Computed values

r²SCAN predicts that V<sub>8</sub>Ni (I4/mmm, #139) has a mean atomic volume of 12.9 Å^3/atom.